Simulation summary

compound & space group & system & method & remark & result \\
\hline
Mg$_3$S$_5$Te$_3$Zn$_5$ & P3m1, #156 & neutral point defect O$_{i}$, 48-atom cell & DFT (r2SCAN) & - & calculated gap between the highest occupied and lowest unoccupied levels 0.000 eV \\
B$_2$Ga$_2$P$_3$Sb & P1, #1 & neutral point defect Va$_{Ga}$ (site 1 of 4), 32-atom cell & r2SCAN+rVV10 & - & calculated gap between the highest occupied and lowest unoccupied levels 0.000 eV \\
Ru$_3$Te$_8$ & R$\bar{3}$, #148 & point defect P$_{Te}$ (3-fold site), 1 in 24 & SCAN+rVV10 & - & calculated gap between the highest occupied and lowest unoccupied levels 0.000 eV \\
As$_2$Ga$_7$P$_3$Sb$_2$ & Cm, #8 & neutral point defect Sb$_{P}$ (site 2 of 3), 42-atom cell & SOGGA & - & calculated gap between the highest occupied and lowest unoccupied levels 0.000 eV \\
CdMg$_2$S$_4$Zn & I$\bar{4}$2m, #121 & point defect Bi$_{Cd}$, 1 in 4 & r2SCANh & - & calculated gap between the highest occupied and lowest unoccupied levels 0.000 eV \\
FeMnSnTa & F$\bar{4}$3m, #216 & neutral point defect Fe$_{Sn}$, 32-atom cell & MS1 & doubtful: the moment doesn't fit the electron count, so bands are partly filled on this k-mesh & calculated gap between the highest occupied and lowest unoccupied levels 0.000 eV \\
MgMnO$_8$Se$_2$ & I$\bar{4}$m2, #119 & neutral point defect Mg$_{Se}$ (site 2 of 2), 36-atom cell & hybrid DFT (HSE06) & - & calculated gap between the highest occupied and lowest unoccupied levels 1.964 eV; total magnetization of the cell 11 μB; max. atomic spin moment m$_s$ 4.615 μB \\
AlPtTa & F$\bar{4}$3m, #216 & neutral point defect Va$_{Al}$, 24-atom cell & DFT-PBEsol & - & calculated gap between the highest occupied and lowest unoccupied levels 0.000 eV \\
Al$_5$As$_5$In$_2$Sb$_2$ & Cm, #8 & neutral point defect Va$_{Sb}$ (site 2 of 2), 42-atom cell & hybrid DFT (HSE06) & - & calculated gap between the highest occupied and lowest unoccupied levels 0.000 eV; max. atomic spin moment m$_s$ 0.189 μB \\
wurtzite-stannite Cu$_2$GeHgS$_4$ & Pmn2$_1$, #31 & point defect Cl$_{S}$ (site 3 of 3), 1 in 16 & optB88-vdW & - & calculated gap between the highest occupied and lowest unoccupied levels 0.000 eV \\
CoMnO3 & R-3 & neutral Li interstitial, 40-atom cell & DFT (r2SCAN) & doubtful & calculated gap between the highest occupied and lowest unoccupied levels 0.000 eV \\
8H-SiC & P63mc & Cd substituting for Si (site 3 of 4), 12.5% Cd & DFT-PBEsol & - & calculated gap between the highest occupied and lowest unoccupied levels 0.000 eV \\
Al$_4$CO$_4$ & Cmc2$_1$, #36 & point defect Pd$_{Al}$ (site 2 of 3), 1 in 24 & r2SCAN+rVV10 & - & calculated gap between the highest occupied and lowest unoccupied levels 0.881 eV \\
Pt$_3$S$_5$Se$_5$Zr$_2$ & P3m1, #156 & point defect Te$_{Se}$ (site 5 of 5), 1 in 15 & HSE06+D3(BJ) & - & calculated gap between the highest occupied and lowest unoccupied levels 0.129 eV; calculated largest E$_g$ near the Fermi energy 0.602 eV \\
ordered Si$_{0.5}$Sn$_{0.5}$ & Imm2, #44 & - & DFT (r2SCAN) & - & calculated gap between the highest occupied and lowest unoccupied levels 0.081 eV \\
ordered Mg$_{0.5}$Zn$_{0.5}$O & Pmm2, #25 & neutral point defect Va$_{Zn}$ (site 1 of 3), 32-atom cell & CAM-B3LYP & - & calculated gap between the highest occupied and lowest unoccupied levels 3.498 eV; total magnetization of the cell 2 μB; max. atomic spin moment m$_s$ 0.759 μB \\